DFT results

Within DFT-r2SCAN, interstitial H near the interface of SiO2 on 4H-SiC(1-100) (1.8 Å into the amorphous SiO2 from interface 2, bonded to 1 O at charge +1, bonded to 1 C at charge -1, Fermi level at the VBM of 4H-SiC, against H2 molecules) (remark: one site in one model; not checked against measurements) is found to have a formation energy for a defect charge of +1 of -0.49 eV.
Within r2SCAN molecular dynamics, a recoiling As atom in InGaAs2 (CuAu-ordered zinc blende structure, bonded to 2 Ga and 2 In, 144-atom cell at 0 K, kicked about 3° off [111], 70° from pointing at a bonded neighbour, on a line that passes 2.2 Å from the As atom 3.3 Å ahead, one trajectory after a recoil of 9.95 eV) is found to have a PKA displacement magnitude Δr(t = 60.95 fs) of 2.47 Å, a PKA displacement magnitude Δr(t = 90.76 fs) of 2.98 Å, a PKA displacement magnitude Δr(t = 135.76 fs) of 3.34 Å, a PKA displacement magnitude Δr(t = 203.26 fs) of 3.49 Å and a PKA displacement magnitude Δr(t = 300.76 fs) of 3.38 Å.